First-principles data

rev-vdW-DF2 run on MoHf2Se3Te3 in P3m1 finished: DOS within ~0.2 eV of EF = 0.298 states/eV per atom
PBE0 run on HfZrPtS3Se3 in Cm finished: calculated Eg (direct) = 2.076 eV, median energy of optical excitations = 4.771 eV